First-principles data

When a C atom (bonded to 2 F, and to 2 Ru of the surface) of intact adsorbed CF2 on bare, unpassivated (110) RuAl (coverage 1.00 per nm²) is calculated with RPBE ΔSCF on r²SCAN+rVV10 geometries (remark: its lab check passed, but had no case like this; at best metastable, as a reacted form is lower), the C 1s core-level binding energy relative to EF (calibrated against one experimental peak) is 286.73 eV. When a C atom (bonded to H and 2 C, and to Ru of the surface; one of 3 alike) of intact adsorbed benzene on bare Ru(0001) (coverage 0.99 per nm²) is calculated with r²SCAN ΔSCF on r²SCAN+rVV10 geometries (remark: its lab check passed, but had no case like this), the C 1s core-level binding energy relative to EF (calibrated against one experimental peak) is 284.24 eV. We ran HSE06 ΔSCF on r²SCAN+rVV10 geometries on a C atom (bonded to 3 H and C) of gaseous dicarbonyl(cyclopentadienyl)(ethyl)ruthenium (RuCpEt(CO)2) (isolated molecule) (remark: its lab check passed, but lacked some of these elements) and found that its C 1s ionization potential (IP, relative to vacuum, aligned to one experimental line) is 290.10 eV and its C 1s CLS relative to C coordinated to 4 H in an isolated CH4 molecule is -0.74 eV. We ran PBEsol ΔSCF on r²SCAN+rVV10 geometries on a C atom (bonded to 2 O, and to O and Hf of the surface) of intact adsorbed CO2 on bare monoclinic HfO2(-111) (coverage 0.76 per nm²) (remark: its lab check passed, but had no case like this; less sure, as electrons probably drifted into a level that the hole pulls down) and found that its C 1s XPS binding energy referred to the vacuum level of the surface before adsorption and calibrated to a single measured peak is 294.61 eV. When a C atom (bonded to 3 F and C; one of 2 alike) of intact adsorbed hexafluoroacetylacetone (enol) on bare Si0.5Ge0.5(100), with buckled dimers (p(2×2)) (coverage 0.82 per nm²) is calculated with PBEsol ΔSCF on r²SCAN+rVV10 geometries (remark: its lab check passed, but had no case like this; one random arrangement of the alloy; less sure, as electrons probably drifted into a level that the hole pulls down), the C 1s XPS binding energy referred to the vacuum level of the surface before adsorption and calibrated to a single measured peak is 296.56 eV. When a C atom (bonded to H, O and 2 C) of intact adsorbed iPrOH on hydroxylated anatase TiO2 (001) facet with 4.7 singly coordinated OH groups per nm² (coverage 0.78 per nm²) is calculated with PBEsol ΔSCF on r²SCAN+rVV10 geometries (remark: the real surface's full reconstruction is left out), the C 1s XPS binding energy referred to the vacuum level of the surface before adsorption and calibrated to a single measured peak is 292.07 eV. When a C atom (bonded to 3 H and O) of intact adsorbed SiMe3(OMe) on pristine (010) facet of Pnma NiSi (smallest lattice constant b) (coverage 0.89 per nm²) is calculated with RPBE ΔSCF on r²SCAN+rVV10 geometries (remark: its lab check passed, but had no case like this; the thin slab distorts; the surface is metastable, as it has a lower form), the C 1s core-level binding energy relative to EF (calibrated against one experimental peak) is 286.77 eV. When a C atom (bonded to 3 H and Si; one of 3 alike) of intact adsorbed SiMe3Cl on p(2×2) asymmetric-dimer reconstruction of clean Si(100) (coverage 0.85 per nm²) is calculated with HSE06 ΔSCF on r²SCAN+rVV10 geometries (remark: its lab check passed, but had no case like this; at best metastable, as a reacted form is lower), the C 1s XPS binding energy referred to the vacuum level of the surface before adsorption and calibrated to a single measured peak is 289.87 eV. When a C atom (in a molecule with no bond to the surface; bonded to H and 2 C; one of 2 alike) of intact adsorbed pyrrole on α-cristobalite SiO2(101) surface with 4.9 single silanol groups per nm² (coverage 0.61 per nm²) is calculated with HSE06 ΔSCF on r²SCAN+rVV10 geometries (remark: its lab check passed, but had no case like this), the C 1s XPS binding energy referred to the vacuum level of the surface before adsorption and calibrated to a single measured peak is 289.93 eV. When a C atom (bonded to 3 H and Si; one of 3 alike) of gaseous aminotrimethylsilane (SiMe3(NH2)) (isolated molecule) is calculated with HSE06 ΔSCF on r²SCAN+rVV10 geometries, the C 1s ionization potential (IP, relative to vacuum, aligned to one experimental line) is 289.77 eV and the C 1s CLS relative to C coordinated to 4 H in an isolated CH4 molecule is -1.07 eV. We ran PBEsol ΔSCF on r²SCAN+rVV10 geometries on a C atom (bonded to N and 3 C) of gaseous (tert-butylimido)tris(ethylmethylamido)tantalum (Ta(NtBu)(NEtMe)3) (isolated molecule) (remark: its lab check passed, but lacked some of these elements) and found that its C 1s ionization potential (IP, relative to vacuum, aligned to one experimental line) is 290.90 eV and its C 1s CLS relative to C coordinated to 4 H in an isolated CH4 molecule is 0.06 eV. When a C atom (in C4H9S; bonded to 2 H and 2 C; the higher in binding energy of 2 such) of reacted BuSH (split into C4H9S (on Mo) and H (on Mo)) on bare Mo(110) (coverage 0.89 per nm²) is calculated with RPBE ΔSCF on r²SCAN+rVV10 geometries (remark: its lab check passed, but had no case like this; other products may be lower), the C 1s core-level binding energy relative to EF (calibrated against one experimental peak) is 285.06 eV. When a C atom (bonded to 2 H, N and C) of gaseous ethylmethylamine (HNEtMe) (isolated molecule) is calculated with PBEsol ΔSCF on r²SCAN+rVV10 geometries, the C 1s ionization potential (IP, relative to vacuum, aligned to one experimental line) is 291.36 eV and the C 1s CLS relative to C coordinated to 4 H in an isolated CH4 molecule is 0.52 eV. We ran HSE06 ΔSCF on r²SCAN+rVV10 geometries on a C atom (in C9H24HfN3; bonded to 3 H, C and Hf) of the adsorbed product of the step Hf(NEtMe)4 → Hf(NEtMe)3* + NEtMe* on clean (0001) surface of β-Si3N4 (coverage 0.67 per nm²) (remark: its lab check passed, but had no case like this; the surface is metastable, as it has a lower form; the product may have lower forms) and found that its C 1s XPS binding energy referred to the vacuum level of the surface before adsorption and calibrated to a single measured peak is 291.68 eV. When a C atom (in C6H7; bonded to 3 C, and to Ti of the surface) of reacted Pt(MeCp)Me3 (split into C3H9Pt (on Si and Ti) and C6H7 (on Ti)) on bare C54-TiSi2(001) (coverage 0.64 per nm²) is calculated with PBEsol ΔSCF on r²SCAN+rVV10 geometries (remark: its lab check passed, but had no case like this; the thin slab distorts; the surface is metastable, as it has a lower form; other products may be lower), the C 1s core-level binding energy relative to EF (calibrated against one experimental peak) is 284.79 eV. When a C atom (bonded to 3 H and Si) of gaseous trichloro(methyl)silane (SiMeCl3) (isolated molecule) is calculated with r²SCAN ΔSCF on r²SCAN+rVV10 geometries, the C 1s ionization potential (IP, relative to vacuum, aligned to one experimental line) is 290.89 eV, the C 1s CLS relative to C coordinated to 4 H in an isolated CH4 molecule is 0.05 eV, the initial-state C 1s chemical shift referenced to C bonded to 4 H atoms in the free CH4 molecule is 0.92 eV and the core-hole screening part of the C 1s CLS relative to C coordinated to 4 H in an isolated CH4 molecule is -0.87 eV. We ran HSE06 ΔSCF on r²SCAN+rVV10 geometries on a C atom (bonded to 2 H and C, and to O of the surface) of intact adsorbed C2H4 on amorphous InGaZnO4 surface at a coverage of 6.9 OH per nm² (coverage 0.86 per nm²) (remark: its lab check passed, but had no case like this; one small patch, and a learned potential made the glass; the surface is metastable, as it has a lower form; a bond of the surface opens) and found that its C 1s XPS binding energy referred to the vacuum level of the surface before adsorption and calibrated to a single measured peak is 291.14 eV. We ran PBEsol ΔSCF on r²SCAN+rVV10 geometries on a C atom (in C2H5Zn; bonded to 2 H, C and Zn) of reacted ZnEt2 (split into C2H5Zn (on O) and C2H5 (on Al)) on clean α-Al2O3(0001) (coverage 0.73 per nm²) (remark: its lab check passed, but had no case like this; other products may be lower) and found that its C 1s XPS binding energy referred to the vacuum level of the surface before adsorption and calibrated to a single measured peak is 288.97 eV. When a C atom (in CHO; bonded to H and O, and to Co of the surface) of reacted HCOOH (split into OH (on Si) and CHO (on Co and Si)) on clean CoSi2(111) surface with Si–Co–Si trilayer termination (coverage 0.91 per nm²) is calculated with PBEsol ΔSCF on r²SCAN+rVV10 geometries (remark: its lab check passed, but had no case like this; other products may be lower), the C 1s core-level binding energy relative to EF (calibrated against one experimental peak) is 284.97 eV. We ran HSE06 ΔSCF on r²SCAN+rVV10 geometries on a C atom (bonded to H and 2 C; C-C 1.39 Å; the lower in binding energy of 2 such; one of 2 alike) of gaseous trimethoxy(phenyl)silane (SiPh(OMe)3) (isolated molecule) and found that its C 1s ionization potential (IP, relative to vacuum, aligned to one experimental line) is 290.19 eV and its C 1s CLS relative to C coordinated to 4 H in an isolated CH4 molecule is -0.65 eV. When a C atom (bonded to 3 H and C; C-C 1.51 Å) of intact adsorbed acetylacetone (enol) on clean Ir(111) (coverage 0.98 per nm²) is calculated with PBEsol ΔSCF on r²SCAN+rVV10 geometries (remark: its lab check passed, but had no case like this), the C 1s core-level binding energy relative to EF (calibrated against one experimental peak) is 284.09 eV. We ran r²SCAN ΔSCF on r²SCAN+rVV10 geometries on a C atom (bonded to 3 H and S) of intact adsorbed MeSH on bare, unpassivated (110) NiAl (coverage 1.08 per nm²) (remark: its lab check passed, but had no case like this) and found that its C 1s core-level binding energy relative to EF (calibrated against one experimental peak) is 285.27 eV. We ran PBEsol ΔSCF on r²SCAN+rVV10 geometries on a C atom (bonded to H and 2 O, and to O of the surface) of intact adsorbed HCOOH on hydroxyl-covered monoclinic ZrO2(-111) with a bridging OH density of 4.5 × 10¹⁴ cm⁻² (coverage 0.75 per nm²) (remark: its lab check passed, but had no case like this; at best metastable, as a reacted form is lower; a bond of the surface opens) and found that its C 1s XPS binding energy referred to the vacuum level of the surface before adsorption and calibrated to a single measured peak is 293.56 eV. We ran RPBE ΔSCF on r²SCAN+rVV10 geometries on a C atom (in CO; bonded to O, and to 3 W of the surface) of the adsorbed product of the step W(CO)6 → W(CO)5* + CO* on bare W(110) (coverage 0.88 per nm²) (remark: its lab check passed, but had no case like this; the product may have lower forms) and found that its C 1s core-level binding energy relative to EF (calibrated against one experimental peak) is 284.62 eV.